First-principles data

Formula & Space group & Case & Method & Result \\
\hline
YInSc$_{2}$Al$_{2}$N$_{6}$ & Cm & applied [001]–[010] shear of +3% & PET-OMAD-S (machine-learned potential) & energy relative to the unstrained cell 4.613 meV/atom; shear stress 4.488 GPa \\
Ag2Al2S2TeSe & P1 & - & B3PW91 & calculated band gap 2.8 eV \\
ScLaPt$_{2}$Al$_{2}$ & P$\bar{3}$m1 & external pressure of 4 GPa & DFT (PBEsol) & lowest optical phonon at the zone centre (negative if imaginary) 77.62 cm⁻¹ \\
TaSnS$_{3}$Te & P3m1 & - & DFT-LDA & volume 21 Å³ per atom \\